Computed values

Q: What does r2SCAN+rVV10 give for a gain peak (mostly the symmetric C-H stretch of CH3 bonded to Si) in the infrared difference spectrum (after less before, reacting groups only, field normal to the surface, 20 cm-1 line width) of the step SiMe3Cl → SiMe3* + Cl* on clean Si(100)-p(2×2) with buckled dimers (in-plane cell area of 1.2 nm²) (remark: not checked against measurements; this method's intensities are noisy on Si and Ge, and weak ones by twofold or more; the product may have lower forms)?
A: The infrared intensity gained (per cell, as that of one line of the same height) is 1.5 km/mol.

Task: estimate the r2SCAN+rVV10 result for a gain peak (mostly the antisymmetric Si-O stretch of O bonded to two Si) in the infrared difference spectrum (after less before, reacting groups only, field normal to the surface, 20 cm-1 line width) of the step O-SiH3* + H2O → O-SiH2(OH)* + H2 (earlier: SiH3(NiPr2) binds at O-H and loses NiPr2 as HNiPr2) on α-cristobalite SiO2(101) with 4.9 single silanols per nm² (1.6 nm² cell) (remark: not checked against measurements; the product may have lower forms).
Answer: infrared intensity gained (per cell, as that of one line of the same height) 230 km/mol

Task: estimate the r2SCAN+rVV10 result for a gain peak (mostly the O-H stretch of OH bonded to Ge; the higher in wavenumber of 2 such) in the infrared difference spectrum (after less before, reacting groups only, field normal to the surface, 20 cm-1 line width) of the step O-H* + HfCl4 → O-HfCl3* + HCl on Ge(100)-(2×1), with one OH and one H on each dimer, and every OH on the same side of the row (1.3 nm² cell) (remark: not checked against measurements; this method's intensities are noisy on Si and Ge, and weak ones by twofold or more; the product may have lower forms).
Answer: infrared intensity gained (per cell, as that of one line of the same height) 3.9 km/mol

Task: estimate the r2SCAN+rVV10 result for a gain peak (mostly the symmetric C-H stretch of CH3 bonded to O; the lower in wavenumber of 2 such) in the infrared difference spectrum (after less before, reacting groups only, field normal to the surface, 20 cm-1 line width) of the step O-H* + Hf(OMe)4 → O-Hf(OMe)3* + MeOH on hydroxylated (-111) surface of monoclinic HfO2 with 2.3 terminal OH/nm² and 2.3 bridging OH/nm² (in-plane cell area of 1.3 nm²) (remark: not checked against measurements; the product may have lower forms).
Answer: infrared intensity gained (per cell, as that of one line of the same height) 95 km/mol

Task: estimate the r2SCAN+rVV10 result for a gain peak (mostly the scissor of NH2 bonded to Si) in the infrared difference spectrum (after less before, reacting groups only, field normal to the surface, 20 cm-1 line width) of the step N-H* + HfCp(NMe2)3 → N-Hf(C5H5)(NMe2)2* + HNMe2 on β-phase Si3N4 (0001) surface with areal densities of 6.0 NH2/nm² and 6.0 NH/nm² (in-plane cell area of 1.5 nm²) (remark: not checked against measurements; the product may have lower forms).
Answer: infrared intensity gained (per cell, as that of one line of the same height) 9.3 km/mol